hybrid DFT (HSE06) gives As$_{4}$HgIn$_{4}$Se (R3m, no. 160) a theoretical E$_{gap}$ of 0.24 eV. hybrid DFT (HSE06) gives Ag$_{3}$F$_{7}$Mn (Cm, no. 8) a theoretical E$_{gap}$ of 2.45 eV. hybrid DFT (HSE06) predicts that O$_{5}$Sc$_{2}$Te (P2$_{1}$/c, no. 14) has a theoretical E$_{g}$^dir of 5.08 eV and a theoretical band gap with SOC of 4.92 eV. optB86b-vdW predicts that Al$_{2}$STe$_{2}$ (Pmmn, no. 59) has a mean atomic volume of 28.9 Å³/atom. DFT (r2SCAN) gives cadmium perrhenate (P-3m1, no. 164) a ΔE$_{f}$ of -1.71 eV/atom. r2SCAN+rVV10 gives Ba2CuO2I (P21/m) a self-trapped hole (STH) level above E$_{v}$ of 1.06 eV and a self-trapping energy E$_{ST}$ of a hole of 0.47 eV. hybrid DFT (HSE06) gives As$_{3}$In$_{5}$S$_{3}$ (Cm, no. 8) a theoretical E$_{gap}$ of 1.44 eV. DFT (r2SCAN) gives Bi$_{2}$SSc$_{3}$ (Immm, no. 71) a mass density of 6.77 g cm⁻³, a formation energy with respect to competing phases of 106 meV/atom, a cohesive energy (E$_{coh}$) of 4.44 eV/atom and a DOS at E$_{F}$ of 0.40 per eV per atom.